| crystal | space group | functional | remark | energy of mixing from Ag3AsO3 and Ag3PO3 in the R3c structure [meV/atom] |
|---|---|---|---|---|
| Ag6AsO6P | R3, #146 | AM05 | doubtful: it includes the strain energy of another functional's geometry | 7.238 |